DFT results

According to ωB97M-V//ωB97X-D3(BJ), gaseous GeEt4 (name: tetraethylgermane) has a contribution of carbon 2p atomic orbitals to the molecular orbital that loses an electron on vertical ionization of 64 %, a contribution of germanium 4p atomic orbitals to the molecular orbital that loses an electron on vertical ionization of 19 %, a contribution of hydrogen 1s atomic orbitals to the molecular orbital that loses an electron on vertical ionization of 14 % and an RMS radius of the orbital vacated by vertical ionization of 2.3 Å.